| compound | space group | system | method | remark | result |
|---|---|---|---|---|---|
| trigonal TaW4MoAs6 | P3m1 | +0.8% uniaxial strain along [0001] | DFT (PBEsol) | - | average volume per atom 17 Å³/atom |
| tetragonal NaHg2GaS4 | I-42m | +1.5% biaxial strain in the (001) plane | hybrid DFT (HSE06) | - | calculated energy gap 1.6 eV |
| orthorhombic AuGe4 | Ccce | -1.2% biaxial strain in the (010) plane | hybrid DFT (HSE06) | - | mean density of states in a window of roughly ±0.2 eV centred on EF 0.335 states/eV per atom; strain energy 2.679 meV atom⁻¹; direction-averaged in-plane stress σip (positive for tension) -1.794 GPa |
| orthorhombic ordered YSc0.5Ga0.5N2 | Pmmm | - | PET-MAD-S 1.6 (machine-learned potential) | without LO-TO splitting | highest Γ-point phonon frequency 642 cm^-1 |
| rhombohedral Hg3Be2S5 | R3m | -1% uniaxial strain along [0001] | PET-OMat-S (machine-learned potential) | - | average volume per atom 21 Å³/atom |
| tetragonal YCu2Sn2 | P4/nmm | - | DFT (r2SCAN) | - | average volume per atom 20 Å³/atom |
| tetragonal ErIrSi3 | I4mm | +0.8% uniaxial strain along [001] | DFT (PBEsol) | - | strain averaged over the two transverse directions -0.281 % |
| orthorhombic Sc5P4Se | Immm | - | SCAN | doubtful: it includes the strain energy of another functional's geometry | heat of formation -1.8 eV per atom |